Calculations on Ba1 Mo1 Se4 (No. 88) with DFT (r2SCAN) yield a volume per atom of 32.5 Å3/atom.
Calculations on Ag1 Al1 Ga1 Ni1 (No. 216) with GAM yield a volume per atom of 14.5 Å3/atom.
With DFT (PBEsol), we obtain for ZnGa2GeN4 (I-42m) a volume per atom of 11.3 Å3/atom.
With DFT (r2SCAN), we obtain for Na2LaBiTeS3 (Pm) (+0.5% uniaxial strain along [001]) a volume per atom of 27.0 Å3/atom.
With SG4, we obtain for Al1 Ga1 Hf1 (No. 74) a volume per atom of 16.6 Å3/atom.
With SOGGA, we obtain for Ge1 N2 Na2 (No. 139) (-0.75% biaxial strain in the (100) plane) a volume per atom of 15.9 Å3/atom.
Calculations on As1 Ba1 Li1 (No. 129) with SevenNet-l3i5 (machine-learned potential) yield a volume per atom of 27.1 Å3/atom.
Calculations on Sc2AsSe (C2/m) with DFT (PBEsol) yield a volume per atom of 19.8 Å3/atom.
Calculations on Al1 Co2 Rh1 (No. 123) with HISS yield a volume per atom of 12.8 Å3/atom.
Calculations on As1 In4 P1 Sb2 (No. 160) (at 1.5 GPa) with GAM yield a volume per atom of 32.2 Å3/atom.
With vdW-DF3-opt2, we obtain for Al5 P4 Sb1 (No. 119) a volume per atom of 22.2 Å3/atom.
With r2SCAN+D3(BJ), we obtain for Ca3 Mg1 N1 (No. 221) a volume per atom of 24.6 Å3/atom.